Q: What does rev-vdW-DF2//r2SCAN+rVV10 give for the reaction [C6H6N]* + Ru(dmbd)(CO)3 → [C6H6N]Ru(dmbd)(CO)2* + CO (Ru(dmbd)(CO)3 = tricarbonyl(2,3-dimethylbutadiene)ruthenium) at a full inhibitor layer of aniline (bound by aniline → C6H6N* + ½ H2; 1.9 per nm²) on bare Ru(0001) (1.57 nm² cell) (remark: not checked against measurements)?
A: The reaction energy (from the separated reactants to the adsorbed products) is -1.62 eV and the reaction energy (from the separated reactants to the separated products) is 0.42 eV.

Q: What does HSE06 give for an O vacancy in amorphous In-Zn oxide (In:Zn = 1:3) (153-atom sample no. 7, Fermi level at the conduction band minimum, against ½O2) (remark: a learned potential made the glass; not checked against measurements)?
A: The formation energy at the most stable site (charge +2) is 1.12 eV and the formation energy at the most stable site (charge 0) is 1.84 eV.

Task: estimate the HSE06 result for a Si dangling bond (backed by three C) with added O near the interface of SiO2 on the polar faces of 4H-SiC (0.8 Å into the 4H-SiC from interface 1, the Si face, (0001), of 4H-SiC against SiO2) (remark: one site in one model; the site was built around H, so may be tight; a lower structure may be missing; the passivant also bonds to other atoms; the defect moves or rebonds away from this site; not checked against measurements).
Answer: binding energy (positive if bound) relative to a free O atom (charge +1 before and after) 3.40 eV and binding energy (positive if bound) relative to a free O atom (Fermi level at the VBM of 4H-SiC) 3.40 eV

Task: estimate the r2SCAN-D4//ωB97X-D3(BJ) result for the homogeneous gas-phase protolytic reaction between ScBr3 and HCOOH producing Sc(HCOO)Br2 and HBr (remark: the same calculation in ωB97M-V missed its lab check on transition metals' reaction enthalpies).
Answer: reaction enthalpy at 298 K -57.0 kJ/mol

Q: What does HSE06 on r2SCAN geometries give for an O atom (neighbours Ga at 1.88 Å (which has 4 O), Zn at 2.00 Å (4 O), In at 2.10 Å (4 O), Zn at 2.21 Å (5 O); 3.78 Å from the defect) at an O vacancy (charge +1; the missing O was bonded to 2 In and 2 Zn; nearest metals In at 2.0 Å, Zn at 2.0 Å, In at 2.5 Å, Zn at 2.6 Å and Zn at 3.5 Å) in amorphous 1:1:2 indium-gallium-zinc oxide (remark: not checked against measurements; a learned potential made the glass; this form is never the stable one in HSE06)?
A: The isotropic ¹⁷O hyperfine coupling is -29.4 MHz, the principal ¹⁷O hyperfine value (smallest in size) is -20.9 MHz, the principal ¹⁷O hyperfine value (middle in size) is -21.2 MHz and the principal ¹⁷O hyperfine value (largest in size) is -46.0 MHz.

Q: What does HSE06 give for Al on Ga's site next to interstitial N in wurtzite GaN [P63mc] (charge 0, spin 1/2, about C1 symmetry, nucleus: Ga with 4 N at 1.89 to 1.94 Å, 2.78 Å from the atom with the most spin) (remark: the isotropic part lacks core polarization)?
A: The principal ⁶⁹Ga hyperfine value (smallest in size) is 78.4 MHz, the principal ⁶⁹Ga hyperfine value (middle in size) is 79.9 MHz and the principal ⁶⁹Ga hyperfine value (largest in size) is 118 MHz.

Q: What does PBEsol ΔSCF on r2SCAN+rVV10 geometries give for an F atom (in C4F5; bonded to C; F-C 1.30 Å) of reacted hexafluorobutadiene (split into C5H3F5 (with CH3 from the slab, with no bond to the surface) and F (on Si)) on amorphous SiO2 bearing 4.1 silicon-bound CH3 groups per square nanometer (coverage 0.69 per nm²) (remark: its lab check passed, but had no case like this; one small patch, and a learned potential made the glass; other products may be lower)?
A: The core-level F 1s binding energy (from the vacuum level of the adsorbate-free surface, calibrated to one measured line) is 693.55 eV.

Task: estimate the ωB97X-D3(BJ) result for gaseous RhMeCl2⁻ (doublet, anion of: dichloro(methyl)rhodium).
Answer: Hirshfeld charge on the Rh atom 0.14 e, Hirshfeld charge on the methyl ligand -0.24 e, Hirshfeld charge on each Cl atom -0.45 e, Hirshfeld spin population on the Rh atom 0.92, Hirshfeld spin population on the methyl ligand -0.04 and Hirshfeld spin population on each Cl atom 0.06

Q: What does ωB97M-V//ωB97X-D3(BJ) give for the unimolecular decomposition of the isolated, weakly bound COBr⁻ complex to CBr⁻ and atomic O (remark: not checked against measurements)?
A: The dissociation energy at 0 K is 9.71 eV.

Q: What does r2SCAN+rVV10//rev-vdW-DF2 give for the elementary step Al(C2H5)Cl* → Al(C2H5)* + Cl* at the Al/Ir-terminated (110) surface of IrAl (remark: this method puts whole depositions too far uphill)?
A: The reaction energy (each species adsorbed separately) is 0.06 eV.

Task: estimate the r2SCAN+rVV10 on rescaled r2SCAN geometries result for fluorine trapped by the tungsten vacancy in cubic tungsten mononitride [Pm-3m, No. 221] (F next to 3 W, host N displaced off the lattice sites, including the vacancy's formation, F taken from HF with release of H2, removed W referred to the pure element) (remark: not checked against measurements).
Answer: solution energy (without zero-point energy) 2.47 eV and solution energy (with zero-point energy from r2SCAN) 2.42 eV

Task: estimate the PBE0-D3(BJ) on r2SCAN+rVV10 geometries result for the reaction Si-C + H2 → Si-H + H-C of one molecule with one Si-C bond in amorphous Si28B24N54C8H10 cell representing SiBCN with 8 at.% H (at one 1.82 Å bond picked for a low transition state, with the attacked Si bonded to 3 N and 1 C, and the leaving C to 1 B and 2 Si at angles of 106° and 133° to the bond) (remark: the same calculation in r2SCAN+rVV10 missed its lab check on reaction energies; the glass is a bond-switching model; other bonds change too; this glass's gap and easiest reactions may be those of defects; the attacked bond doesn't fully break; counted from a lower form of the glass).
Answer: reaction energy (from the free gas and the empty glass, negative if favourable) 0.27 eV

Task: estimate the transition-state theory on rev-vdW-DF2//r2SCAN+rVV10 result for the reaction Ge2H6(g) → GeH3* + GeH3* (dissociative adsorption; the two halves go to facing atoms of two dimer rows) at whichever two nearby dimer atoms give the lowest path (bare Si and bare Si) on clean Si(001) 2×1 surface, four-dimer cell (1.18 nm² cell) (remark: r2SCAN+rVV10 missed its lab check on barriers; a spin crossing wasn't calculated; a state with two lone dangling bonds may have a lower, spin-polarized form).
Answer: log10 of the rate constant of crossing the barrier in s⁻¹ (from the adsorbed state, 800 °C) 9.9 and log10 of the rate constant of crossing the barrier in s⁻¹ (from the adsorbed state, 1000 °C) 10.4

Task: estimate the PBE0-D3(BJ)//ωB97X-D3(BJ) result for the gas-phase ion-pair formation e⁻ + Mo(CO)5(PMe3) → Mo(CO)4(PMe3)⁻ + CO⁺ + e⁻ (remark: not checked against measurements).
Answer: thermochemical threshold energy at 0 K 14.37 eV

Q: What does r²SCAN give for the Σ19 (331)[1-10] symmetric tilt grain boundary in fluorite NiSi2 (remark: not checked against measurements)?
A: The work of separation is 1.83 J/m².

Task: estimate the ωB97M-V//ωB97X-D3(BJ) result for loss of Br⁻ from gaseous WCl3Br⁻ to give WCl3 (remark: not checked against measurements).
Answer: dissociation energy at 0 K 2.21 eV

Task: estimate the ωB97X-D3(BJ) result for gaseous IrHF (name: fluorohydridoiridium) (remark: a ground state's spin is unsure).
Answer: Ir-H distance 1.546 Å, Ir-F distance 1.883 Å and F-Ir-H angle 107 degrees

Task: estimate the B2GP-PLYP-D3(BJ)//ωB97X-D3(BJ) result for the gas-phase dissociative ionization e⁻ + Mo(MeCp)(CO)2 → Mo(MeCp)(CO)⁺ + CO + 2 e⁻ (remark: not checked against measurements).
Answer: thermochemical threshold energy at 0 K 8.54 eV

Task: estimate the harmonic transition-state theory on optB88-vdW//rev-vdW-DF2 result for the reaction Rh(acac)(cod)* → Rh(cyclo[CH2CH2CHCHCH2CHCHCH])(acac)* + H* on Rh(111) precovered with 3.8 NH per nm² (1.57 nm² cell, acac: acetylacetonate, cod: 1,5-cyclooctadiene) (remark: the same calculation in rev-vdW-DF2 missed its lab check on clean surfaces' barriers; may be too fast, as any rise to the separated fragments isn't counted).
Answer: log10 of the forward rate constant in s⁻¹ (200 °C) 3.2, log10 of the forward rate constant in s⁻¹ (300 °C) 4.9 and log10 of the forward rate constant in s⁻¹ (400 °C) 6.1

Task: estimate the DD-PBE0 result for an interstitial N2 molecule in amorphous In-Ga-Zn oxide (In:Ga:Zn = 2:1:1) (at a site beside a void where it rests at charge 0 as an N2 molecule, with N bonded to no metal, and N bonded to no metal, Fermi level at the conduction band minimum, against N2 gas) (remark: a learned potential made the glass; not checked against measurements; without dispersion; one site in one model).
Answer: formation energy (charge 0) 1.36 eV

Q: What does HSE06 on r2SCAN geometries give for an O atom (neighbours Zn at 1.92 Å (which has 3 O), Zn at 1.95 Å (4 O), Zn at 1.97 Å (4 O), Zn at 2.11 Å (4 O); 3.3 Å from the defect) at an O vacancy holding one H (charge 0; as H on metal; the missing O was bonded to 2 In and 1 Zn; nearest metals In at 2.3 Å, Zn at 2.5 Å, Zn at 2.6 Å, In at 2.7 Å and In at 2.8 Å) in amorphous In-Zn oxide (In:Zn = 1:5) (remark: not checked against measurements; a learned potential made the glass; the structure isn't a minimum in HSE06; this form is never the stable one in HSE06)?
A: The isotropic ¹⁷O hyperfine coupling is -27.2 MHz, the principal ¹⁷O hyperfine value (smallest in size) is -18.0 MHz, the principal ¹⁷O hyperfine value (middle in size) is -18.3 MHz and the principal ¹⁷O hyperfine value (largest in size) is -45.3 MHz.

Q: What does RPBE ΔSCF on r2SCAN+rVV10 geometries give for a surface N atom (bonded to 5 Ti, and to Ta of the adsorbate; 0.2 Å above the adsorbate-free surface's top heavy atom) beside intact adsorbed Ta(NMe2)5 on bare TiN (100) substrate (coverage 0.86 per nm²) (remark: its lab check passed, but had no case like this)?
A: The core-level N 1s binding energy (from the Fermi level, calibrated to one measured line) is 397.59 eV and the core-level N 1s binding-energy shift (relative to the substrate's own line) is 0.38 eV.

Q: What does r2SCAN + Boltzmann transport with a constant mean free path give for SrPdIn [Pnma] (r2SCAN structure, axes b < a < c) (remark: this method missed its lab check; the bands' parts of the mean Hall coefficient nearly cancel, so unequal scattering could change even its sign; so anisotropic that a polycrystal's value can lie far from the mean)?
A: The ordinary weak-field Hall coefficient at 295 K (negative if electron-like) (field along a) is 3.10 ×10⁻¹⁰ m³/C, the ordinary weak-field Hall coefficient at 295 K (negative if electron-like) (field along b) is -4.17 ×10⁻¹⁰ m³/C, the ordinary weak-field Hall coefficient at 295 K (negative if electron-like) (field along c) is 3.04 ×10⁻¹⁰ m³/C and the ordinary weak-field Hall coefficient at 295 K (negative if electron-like) (averaged over directions) is 0.658 ×10⁻¹⁰ m³/C.

Task: estimate the HSE06-D3//r2SCAN+rVV10 result for RuCp2 adsorbed on hydroxylated monoclinic HfO2(-111), with 2.3 terminal OH and 2.3 bridging OH per nm² (coverage 0.76 per nm², intact) (remark: not checked against measurements).
Answer: adsorption energy (negative if bound) -0.90 eV

Task: estimate the scalar-relativistic r2SCAN result for a neutral Cu atom interacting with a neutral Cs atom in vacuum (lowest electronic state found).
Answer: highest occupied orbital energy (0.3 Å apart) -3.66 eV, highest occupied orbital energy (0.35 Å apart) -5.32 eV, highest occupied orbital energy (0.45 Å apart) -3.02 eV, highest occupied orbital energy (0.5 Å apart) -3.37 eV, highest occupied orbital energy (0.6 Å apart) -2.73 eV and highest occupied orbital energy (0.7 Å apart) -2.05 eV

Q: What does rev-vdW-DF2 give for a 4 ML thick WS2 film stacked as AbA-CaC-AcA-CbC (sites lettered from the bottom, anions in capitals) (remark: not checked against measurements)?
A: The spacing between the facing atomic planes of layers 1 and 2 (from the bottom) is 3.052 Å, the spacing between the facing atomic planes of layers 2 and 3 (from the bottom) is 3.055 Å and the spacing between the facing atomic planes of layers 3 and 4 (from the bottom) is 3.052 Å.

Task: estimate the transition-state theory on r2SCAN+rVV10 result for an isolated Ru adatom on Mo(110) with 25% Sb in the top layer (remark: not checked against measurements; the adatom is partly embedded, or the surface buckles under it; the added element's arrangement is assumed).
Answer: rate per path of hopping in the easiest direction (25 °C) 8.7e-07 s⁻¹, rate per path of hopping in the easiest direction (100 °C) 0.0043 s⁻¹, rate per path of hopping in the easiest direction (250 °C) 68 s⁻¹ and rate per path of hopping in the easiest direction (400 °C) 14000 s⁻¹

Task: estimate the LAK on r2SCAN geometries result for an O atom (of a hydroxyl; neighbours Ga at 1.85 Å (which has 4 O), Zn at 1.93 Å (4 O); H at 1.014 Å; 1.01 Å from the defect) at interstitial H (charge -1; as a hydroxyl; nearest metals Ga at 2.3 Å, Zn at 2.5 Å, Ga at 2.7 Å, Ga at 2.8 Å and Zn at 3.0 Å) in reduced-density amorphous InGaZnO4 (ρ = 4.75 g cm⁻³) (remark: such values missed their lab check; a learned potential made the glass; it may ionize in a larger cell; metals trap two of the electrons, and in HSE06 such forms are almost never as stable as charge +1; includes a lasting rearrangement of the glass).
Answer: quadrupole coupling C_Q of ¹⁷O 5.71 MHz and field-gradient asymmetry η 0.41

Task: estimate the r2SCAN with HSE06 band edges result for interstitial As in rhombohedral yttrium oxyfluoride [R-3m, No. 166] (remark: a lower state may be missing; the guest may have taken a host atom's site; an unsure finite-size correction; the host's gap may be too narrow).
Answer: transition level above valence band (+5/+3) 1.26 eV, transition level below conduction band (+5/+3) 5.38 eV, transition level above valence band (+3/+1) 3.35 eV and transition level below conduction band (+3/+1) 3.29 eV

Q: What does rev-vdW-DF2 give for Y/1H-TaS2 free-standing monolayer with one S2 double vacancy, both S atoms of a column removed (one Y atom) (remark: not checked against measurements)?
A: The barrier to pass through the sheet from where it lands is 2.62 eV.

Q: What does ωB97X-D3(BJ) give for the gas-phase oxidative addition of SiH4 to NiCl2 to form NiH(SiH3)Cl2 (remark: spin-contaminated; a species has a lower, rearranged form; a species is a high-lying singlet, not what would really form)?
A: The reaction entropy at 298 K and 1 bar is -108.3 J/(mol K) and the zero-point contribution to the reaction enthalpy is -4.6 kJ/mol.

Task: estimate the r2SCAN-D4//PBE0-D3(BJ) result for the gas-phase reaction CH3C(O)CHO → CH3CO + HCO (remark: not checked against measurements).
Answer: reaction enthalpy at 298 K 282.1 kJ/mol